Calculated properties

Within HSE06, a silicon vacancy (V_Si) in the vicinity of the Si(111)-SiO2 interface (7.8 Å from interface 2 into the Si, bonded to 4 Si atoms) (remark: one site in one model; a nearby site is lower; a lower state of another sort isn't counted; this method missed its lab check; includes rebonding) is found to have an ε_vert(-1→-2) − E_V(Si) of 1.41 eV, a relaxation energy after the vertical transition from charge -1 to -2 of 0.41 eV, an ε_vert(-2→-1) − E_V(Si) of 0.76 eV, a relaxation energy after the vertical transition from charge -2 to -1 of 0.24 eV and a mass-weighted distortion ΔQ (-1/-2) of 8.2 amu^½ Å. Within HSE06, a Si vacancy near the interface of HfO2/SiO2 on Si(110) (0.8 Å into the Si from interface 1, the upper (110) face of Si against SiO2, at a site bonded to 1 O + 3 Si) (remark: one site in one model; one charge is only metastable; includes a wider rearrangement of the stack; this method missed its lab check) is found to have an ε_vert(+2→+1) − E_V(Si) of 0.11 eV, a relaxation energy after the vertical transition from charge +2 to +1 of 0.22 eV and a mass-weighted distortion ΔQ (+2/+1) of 2.9 amu^½ Å.